First-principles data

rhombohedral Zn15Ru2Y2 (R-3m) | DFT-r2SCAN | calculated band gap 0.00 eV